Calculated properties

formula & case & theory & remark & result \\
\hline
CN adlayer on the Mo/Si-terminated (110) surface of tetragonal MoSi$_2$ & 1.25 nm² cell & r2SCAN+rVV10//rev-vdW-DF2 & not checked against measurements; the surface itself rearranges & ΔE$_f$ per adsorbate at θ = 11.2 nm⁻² (ref. CH$_4$(g), NH$_3$(g), H$_2$(g)) 3.43 eV; ΔE$_f$ per adsorbate at θ = 12.0 nm⁻² (ref. CH$_4$(g), NH$_3$(g), H$_2$(g)) 3.56 eV; ΔE$_f$ per adsorbate at θ = 12.8 nm⁻² (ref. CH$_4$(g), NH$_3$(g), H$_2$(g)) 3.65 eV \\
adlayer of Cp on Si-terminated C49-TiSi2(021) (axes a < c < b) & 1.36 nm² cell & RPBE//rev-vdW-DF2 & not checked against measurements & mean reaction energy per adsorbate for forming the adlayer from CH$_4$(g) and H$_2$(g), at 0.7 nm⁻² 6.79 eV; mean reaction energy per adsorbate for forming the adlayer from CH$_4$(g) and H$_2$(g), at 1.5 nm⁻² 6.82 eV; mean reaction energy per adsorbate for forming the adlayer from CH$_4$(g) and H$_2$(g), at 2.2 nm⁻² 6.93 eV; mean reaction energy per adsorbate for forming the adlayer from CH$_4$(g) and H$_2$(g), at 2.9 nm⁻² 6.95 eV; mean reaction energy per adsorbate for forming the adlayer from CH$_4$(g) and H$_2$(g), at 4.4 nm⁻² 7.25 eV; mean reaction energy per adsorbate for forming the adlayer from CH$_4$(g) and H$_2$(g), at 5.2 nm⁻² 7.57 eV \\